Calculated properties

[r²SCAN+SOC] PtPdAgGa (space group P4mm, no. 99): N(E) within ~0.2 eV of EF = 0.261 states/eV per atom, average electron speed at the Fermi level = 9.207 10⁵ m/s
[r²SCAN+D3(BJ)-ATM] scheelite-type LuVO4 (space group I41/a): ΔEf = -3.25 eV/atom